According to r²SCAN+D3(BJ), Cl2PtS2 in C2/m, no. 12 (remark: doubtful) has a hole mass (harmonic mean over directions) of 0.653 m_e.
At the GGA-PBEsol level, Se substituting for B in Ti4BN2 in Cmcm (1 in 6) shows a density of states within about 0.4 eV of the Fermi level of 0.450 states/eV per atom.
At the GGA-PBEsol level, neutral Ga_Li in GaLiSe4Zn2 in I-42m, no. 121 (vs. pure elements, 40 atoms/cell) shows a defect formation energy of 3.10 eV.
According to r²SCAN+SOC, As2CaY2 in P4/mbm, no. 127 has a density of states within about 0.2 eV of the Fermi level of 0.219 states/eV per atom.
According to LDA, the (100) surface of Mo2Sb3 in C2/m (11.8 Å film) has a work function of 5.03 eV.
At the HSE06+D3(BJ) level, neutral V_Te in Hf2S4Te2Zr in P-3m1, no. 164 (36-atom simulation cell) shows a density of states within about 0.4 eV of the Fermi level of 0.197 states/eV per atom.
According to PBE0, neutral H_i in Cu3O8P2 in R3, no. 146 (26-atom simulation cell) (remark: not the ground state; doubtful) has a computed widest gap near the Fermi level of 2.852 eV.
At the MACE-MPA-0 (machine-learned potential) level, ZrFe4Si2 in P42/mnm shows a shear modulus (Hill average) of 85.02 GPa, a Young's modulus (Hill average) of 217.7 GPa, an elastic constant C11 of 235.8 GPa, an elastic constant C12 of 133.4 GPa, an elastic constant C13 of 125.9 GPa and an elastic constant C33 of 242.2 GPa.
According to r²SCAN+SOC, Sr3CaPt2Pd in R3m has a volume of 27.2 Å³ per atom.
At the r²SCAN level, neutral V_P in P3Sc7 in P63mc, no. 186 (40-atom cell, Sc-rich growth conditions) shows a defect formation energy of 0.71 eV.
At the rVV10 level, Nb substituting for Sn (site 2 of 3) in HfSn3S8 in Pm (1 in 6) shows a substitution energy of -2.06 eV.
At the vdW-DF-cx level, Bi2CdRa2 in Ibam, no. 72 shows a computed gap between filled and empty levels of 0.035 eV.
According to GGA-PBEsol, the (100) surface of La3Cu in Imm2 (7.2 Å film) has a density of states within about 0.2 eV of the Fermi level of 1.296 states/eV per atom.
According to GGA-PBEsol, the (010) Cd3Se2Te surface in Fdd2, no. 43 (film thickness 6.6 Å) has an electron affinity of 4.01 eV.
At the WC level, LuFe4Ge2 in P42/mnm shows a computed band gap of 0.00 eV.
According to LDA, a two-dimensional (2D) nanosheet of GeSSe3Sn in P21/m, no. 11 (2-layer-thick film) has an electron affinity of 5.86 eV.
According to r²SCAN, neutral V_Sr in B2InO6Sr in R-3, no. 148 (vs. pure elements, 40 atoms/cell) has a defect formation energy of 11.80 eV.
At the HSE03 level, neutral Ni_Al in AlNiRu2Ti2 in P3m1, no. 156 (36-atom simulation cell) shows a density of states within about 0.4 eV of the Fermi level of 0.523 states/eV per atom.
At the HISS level, Sb substituting for Te (site 3 of 4) in NbMo2Se2Te4 in P3m1 (1 in 16) (remark: doubtful: the cells may differ in a second way, such as a distortion that only some of them made, so their differences needn't come from the stated change) shows a density of states within about 0.4 eV of the Fermi level of 0.350 states/eV per atom.
According to r²SCAN, neutral V_Ba (9-fold site) in Ba3Cu2Mg2Sb4 in P-3m1, no. 164 (44-atom simulation cell) (remark: doubtful: the moment doesn't fit the electron count, so bands are partly filled on this k-mesh) has a net spin moment of the cell of 0.652 μB and a largest spin moment on one atom of 0.037 μB.
At the r²SCAN+D3(BJ)-ATM level, the (001) CaO2Zn surface in Pnma, no. 62 (film thickness 5.3 Å) shows a computed band gap of 2.91 eV.
At the AM05 level, CaAuZn2 in P21/m shows a density of states within about 0.4 eV of the Fermi level of 0.479 states/eV per atom.
At the HSE06 level, CoCu3Pt in Cm, no. 8 shows a volume of 12.9 Å³ per atom.
According to r²SCAN, the (101) In2Pt surface in I4/mcm, no. 140 (film thickness 4.2 Å) has a computed band gap of 0.00 eV.
At the HSE06 level, the (110) Bi3Br2NaO4 surface in Amm2, no. 38 (film thickness 7.8 Å) shows a surface energy of 0.51 J/m².
At the GGA-PBEsol level, Ag3CuS8Sn2Zn2 in P1, no. 1 shows a transverse speed of sound in a polycrystal of 1.993 km/s and an elastic Debye temperature of 240.1 K.
According to rev-vdW-DF2, a two-dimensional (2D) nanosheet of Hf2S2SeTe in Pm, no. 6 (thickness 1 layer) (remark: doubtful) has a work function of 5.22 eV.
According to r²SCAN, MgCdZn2Te4 in I-4 has a lattice constant a of 6.338 Å and a lattice constant c of 12.52 Å.
At the WC level, the (11-20) Rh3SbZn2 surface in P-3m1, no. 164 (film thickness 8.7 Å) shows a computed band gap of 0.00 eV.
According to rev-vdW-DF2, BrNb2Pt2S7 in P3m1, no. 156 (dopant pair: middle) has an interaction energy of the pair (negative for attraction) of 0.926 eV.
At the SCAN level, Cd4HgSeTe4 in P1, no. 1 (remark: doubtful: it includes the strain energy of another functional's geometry) shows an energy of formation of -0.44 eV per atom.
At the GGA-PBEsol level, the (110) Ge2Se2SnTe surface in Cmc21, no. 36 (film thickness 5.7 Å) shows an electron affinity of 3.49 eV.